Calculated properties

According to DFT-r2SCAN, CdMgSi2As4 (space group Pc, #7) has an electronic permittivity of 9.69.
According to DFT-r2SCAN, NH4Na2I3 (space group Imm2, #44) has an electronic permittivity of 3.06.
According to DFT-r2SCAN, AuKS (space group Pmma, #51) has an electronic permittivity of 4.61, a lowest optical vibration at Γ of 17 cm⁻¹ and a highest vibration at Γ, with the longitudinal shift of 356 cm⁻¹.
At the DFT-r2SCAN level, CH2N2 (space group P21, #4) shows an electronic permittivity of 3.33, a lowest optical vibration at Γ of 128 cm⁻¹, a highest vibration at Γ, with the longitudinal shift of 3642 cm⁻¹ and a mean frequency of the polar vibrations of 206 cm⁻¹.